DFT results

| compound | symmetry | system | method | result | experiment |
|---|---|---|---|---|---|
| orthorhombic Li$_2$BaTiSe$_4$ | Fddd | no spin | PBE | theoretical density 3.93 g/cm3; cohesive energy 4.00 eV atom⁻¹ | - |
| orthorhombic Ag$_5$Fe$_3$Al$_2$S$_{10}$ | C222 | - | r²SCAN | theoretical density 4.27 g/cm3; formation energy with respect to competing phases 18 meV atom⁻¹; cohesive energy 3.87 eV atom⁻¹ | - |
| monoclinic MnFeCo$_3$ | Cm | - | r²SCAN | theoretical density 8.22 g/cm3; formation energy with respect to competing phases 45 meV atom⁻¹; cohesive energy 4.53 eV atom⁻¹; D(E$_F$) 0.46 per eV per atom | - |
| Ba3RhI3 | I4132 | - | r²SCAN | theoretical density 4.84 g/cm3; formation energy with respect to competing phases 40 meV atom⁻¹; cohesive energy 3.61 eV atom⁻¹ | - |
| rhombohedral Al$_6$C$_3$N$_2$ | R$\bar{3}$m | - | r²SCAN | theoretical density 3.04 g/cm3; formation energy with respect to competing phases 101 meV atom⁻¹; cohesive energy 5.54 eV atom⁻¹; D(E$_F$) 0.05 per eV per atom | density = 3.04 g/cm³ |
| monoclinic SiS$_2$ | P2$_1$/c | - | rev-vdW-DF2 | theoretical density 2.24 g/cm3; formation energy with respect to competing phases -412 meV atom⁻¹ | SiS2 (orthorhombic, Ibam): density = 2.02 g/cm³ |
| hexagonal Ti$_3$Re$_3$Si$_2$B | P$\bar{6}$2m | no spin | r²SCAN | theoretical density 10.61 g/cm3; cohesive energy 6.58 eV atom⁻¹; D(E$_F$) 0.53 per eV per atom | - |
| Ti2Ta | P-3m1 | - | PBE | theoretical density 8.74 g/cm3; cohesive energy 6.15 eV atom⁻¹; D(E$_F$) 1.84 per eV per atom | - |